First-principles data

K₂LiIrBr₆ (P3̄m1) by TM => formation energy per atom -1.31 eV per atom
Ca₂Ag₃Au (R3̄m) by DFT-PBEsol => formation energy per atom -0.38 eV per atom